DFT results

With EAM (force field), we obtain for MoPt₂Ag(110) (space group P4/mmm) (5.9 Å slab) a specific surface energy of 1.95 J m-2.
With vdW-DF3-opt2, we obtain for Sr₂SiF₈(001) (space group C2/m) (13.1 Å slab) (remark: doubtful: it includes the strain energy of another functional's geometry) a specific surface energy of 0.64 J m-2.
With PET-OMat-S (machine-learned potential), we obtain for Y₅Pd₄Ga(110) (space group P4/mmm) (7.4 Å slab) a specific surface energy of 0.92 J m-2.
With r2SCAN+rVV10, we obtain for V₃CrMn(001) (space group Cmcm) (8.1 Å slab) a specific surface energy of 3.48 J m-2.
Calculations on WAlO₄(010) (space group Cmmm) (10.0 Å slab) with PBEsol yield a specific surface energy of 0.90 J m-2.
Calculations on BaPtSi₃(100) (space group I4mm) (11.0 Å slab) with GAM (remark: doubtful: it includes the strain energy of another functional's geometry) yield a specific surface energy of 0.65 J m-2.
With HSE06, we obtain for the (001) surface of W4Mo3 (space group C2/m) (10.4 Å film) (remark: doubtful: it includes the strain energy of another functional's geometry) a specific surface energy of 4.25 J m-2.
Calculations on the (100) surface of Mg5La2Sc (space group I4/mmm) (7.5 Å film) with PBEsol (remark: doubtful: the cell's symmetry or starting geometry may have kept it from a lower structure) yield a specific surface energy of 0.92 J m-2.